Compound	Symmetry	System	Theory	Result
WRb2Cl6	C2/m	(110) surface plane, RbCl3-terminated, with W beneath	r2SCAN+U+rVV10	moment within spheres of topmost atoms (W) 1.25 μB
stannite SnFeCu2S4	-	(001) surface plane, terminated by half a layer of Cu, with 2 S beneath	r2SCAN	moment within spheres of topmost atoms (Fe) 3.27 μB
paramelaconite (Cu4O3)	-	(100) surface plane, terminated by half a layer of Cu, with Cu2O3 beneath	r2SCAN	moment within spheres of topmost atoms (Cu) 0.06 μB
PdMnSi	P-62m	(10-10) surface plane, Mn-terminated, with Si beneath	r2SCAN	moment within spheres of topmost atoms (Mn) 3.89 μB
SnMn2Sr2O8	C2/m	(110) surface plane, O-terminated, with O and Sr beneath	r2SCAN+U	moment within spheres of topmost atoms (Mn) 2.40 μB
MnGa3	P42/mnm	(001) surface, ending in half a plane of Ga over half a plane of Ga and MnGa	r2SCAN	moment within spheres of topmost atoms (Mn) 3.41 μB
C8H18Cu3N12O6S2	P-1	(001) surface plane, H-terminated, with H, H, C and N beneath	r2SCAN+rVV10	moment within spheres of topmost atoms (Cu) 0.60 μB
Ga3PdCe	Cmcm	(101) surface plane, Ga-terminated, with CePdGa beneath	r2SCAN	moment within spheres of topmost atoms (Ce) 1.08 μB
Sc4S	R-3m	(10-11) surface, ending in Sc over Sc and S	r2SCAN	moment within spheres of topmost atoms (Sc) 0.15 μB
MoTiCrO6	P42nm	(100) surface plane, terminated by 3 O, with CrTiMo beneath	r2SCAN+U	moment within spheres of topmost atoms (Cr) 2.35 μB; moment within spheres of topmost atoms (Mo) 0.46 μB
Fe3N2	Pbcm	(010) surface plane, Fe-terminated, with Fe2N, 2 N and Fe2N beneath	r2SCAN	moment within spheres of topmost atoms (Fe) 2.29 μB
VCr2Te4	C2/m	(100) surface plane, terminated by half a layer of V, with Te beneath	r2SCAN	moment within spheres of topmost atoms (V) 2.55 μB; moment within spheres of topmost atoms (Cr) 3.30 μB
MoSrSiO5	C2/c	(100) surface plane, O-terminated, with O and SrMoSiO beneath	r2SCAN+U	moment within spheres of topmost atoms (Mo) 1.07 μB
CrBaN3	P21/m	(10-1) surface plane, N-terminated, with Ba beneath	r2SCAN	moment within spheres of topmost atoms (Cr) 0.28 μB
Be13Gd	Fm-3c	(110) surface plane, terminated by half a layer of GdBe, with Be beneath	r2SCAN	moment within spheres of topmost atoms (Gd) 7.16 μB
La5V3O7S6	Pmmn	(011) surface, ending in S over O (out of OS), V (out of VO), half a plane of La, O (out of VO), LaOS, S (out of OS) and O	r2SCAN	moment within spheres of topmost atoms (V) 0.71 μB